First-principles data

Compound  Space group  Case  Theory  Cl–F nearest-neighbour bond length for charge +2 [Å]  Cl dopant offset from the lattice site at q = +2 [Å]  Cl–Mg nearest-neighbour bond length for charge +1 [Å]  Cl dopant offset from the lattice site at q = +1 [Å]
rutile MgF2  P42/mnm  Cl on F's site  HSE  1.62  0.86  2.33  0.09